{"compound": "bare Mo(110)", "system": "C atom (bonded to 2 C, and to 3 Mo of the surface; one of 2 alike) of intact adsorbed 3-hexyne, coverage 0.89 per nm²", "method": "r²SCAN ΔSCF on r²SCAN+rVV10 geometries", "remark": "not checked against measurements", "core-level C 1s binding-energy shift (relative to C bonded to 2 C in gaseous hexyne, after adding the adsorbate-free surface's work function) [eV]": -1.33, "initial-state part of the C 1s shift (relative to C bonded to 2 C in gaseous hexyne, after adding the adsorbate-free surface's work function) [eV]": 2.15, "final-state (screening) part of the C 1s shift (relative to C bonded to 2 C in gaseous hexyne, after adding the adsorbate-free surface's work function) [eV]": -3.48}
{"compound": "amorphous form of InGaZnO4", "system": "In atom (bonded to 5 O at 2.07 to 2.18 Å), pristine, quenched model 7", "method": "LAK on r²SCAN geometries", "remark": "such values missed their lab check, which had only other elements; a learned potential made the glass", "¹¹⁵In quadrupolar coupling constant C_Q [MHz]": 167}
{"compound": "fcc Cu(111) roughened by a two-layer-high mound of about one monolayer of its own atoms", "system": "89 Å² surface cell", "method": "LAK + Boltzmann transport", "remark": "the same calculation in r2SCAN missed its lab check", "1 - p (0 for a specular surface)": 0.820, "surface-scattering contribution to the resistivity–thickness product per surface, thick-film limit [μΩ cm nm]": 9.63}
{"compound": "bare monoclinic-phase HfO2 (001) substrate", "system": "C atom (in C5H7O2; bonded to H and 2 C) of reacted acetylacetone (enol) (split into C5H7O2 (on Hf) and H (on O)), adsorbed at an areal density of 0.95/nm²", "method": "HSE06 ΔSCF on r²SCAN+rVV10 geometries", "remark": "its lab check passed, but had no case like this; the surface is metastable, as it has a lower form; other products may be lower", "binding energy Eb of the carbon 1s level with respect to the vacuum level of the surface without adsorbates (calibrated to one measured line) [eV]": 290.58}
{"compound": "Rh2Ga9", "space_group": "Pc, no. 7", "system": "r2SCAN-relaxed structure, b < a < c", "method": "HSE06 + Boltzmann transport with a constant mean free path", "remark": "the same calculation in r2SCAN missed its lab check", "295 K ordinary Hall coeff. (low field, avg. over directions, − for electrons, + for holes) [×10⁻¹⁰ m³/C]": -0.286}
{"compound": "Y-doped layered hexagonal AlN (33.3% of cation sites, layers held flat)", "system": "fully relaxed, single Al32Y16N48 SQS", "method": "r2SCAN", "remark": "not checked against measurements", "relative energy (wurtzite phase = 0) [meV per formula unit]": 214.2}
{"compound": "Ge(110) surface with each topmost Ge atom bonded to one H atom", "system": "etch step (*Ge)(*GeH)2GeH + H2O(g) → (*Ge)(*GeH)GeH(OH) + *GeH2 (H2O breaking the Ge-Ge chain bond), cell area 1.36 nm²", "method": "RPBE//r²SCAN+rVV10", "remark": "r2SCAN+rVV10 missed its lab check on barriers", "energy barrier from the adsorbed reactants to the transition state [eV]": 2.12, "E(TS) − E(separated reactants) [eV]": 2.17, "back-reaction barrier [eV]": 0.71, "overall activation barrier ΔE‡ (largest uphill difference between any state and a subsequent one) [eV]": 2.17}
{"compound": "isolated B atom on a suspended pristine bilayer of hexagonal SiO2", "method": "r²SCAN+rVV10", "remark": "not checked against measurements; roughly relaxed, and needn't be a minimum or a saddle", "energy relative to the free atom (held at the neck of the widest channel) [eV]": -0.10}
{"compound": "hydroxylated monoclinic ZrO2(-111) with 4.5 bridging OH nm⁻²", "system": "reaction [C6H5N]H* + Hf(NMe2)4 → [C6H5N]Hf(NMe2)3* + HNMe2 (Hf(NMe2)4 = tetrakis(dimethylamido)hafnium) at a full inhibitor layer of aniline (bound by aniline + OH* → C6H6N* + H2O; 2.3 per nm²), less one molecule per cell,, surface cell area 1.33 nm²", "method": "r²SCAN+rVV10", "remark": "not checked against measurements; the top may be a constrained point on the way into the layer", "apparent barrier (transition state vs. separated reactants) [eV]": -0.98}
{"compound": "SiO2/Si(111) interface", "system": "Si atom (bonded to 1 H at 1.50 Å, 1 O at 1.75 Å and 3 Si at 2.35 to 2.54 Å; bonded to the added H; 0.4 Å into the Si from the interface) at interstitial H (charge -1; 0.6 Å into the amorphous SiO2 from the interface) in a stack", "method": "HSE06 ΔSCF", "remark": "atoms' shifts narrowly missed their lab check; one small model of the interface; the frozen core made Si's shifts 12% too large in test molecules", "Si 2p core-level shift (CLS) referenced to the same atom in the defect-free cell [eV]": -0.90}
{"compound": "A15 Mo3Si", "method": "RPBE + Boltzmann transport", "remark": "the same calculation in r2SCAN missed its lab check", "electron mean free path at 295 K, ρλ/ρph [nm]": 6.84, "current-weighted electron mean free path at 295 K [nm]": 7.12}
{"compound": "intermediate species in the vapor-phase ligand exchange of TaF5 with Al(CH3)3 producing Ta(CH3)F4 and Al(CH3)2F", "system": "singlet state, after bond formation but before bond cleavage", "method": "r²SCAN-D4//ωB97X-D3(BJ)", "remark": "not checked against measurements", "enthalpy relative to the separated reactants at 298 K [kJ mol⁻¹]": -112.7}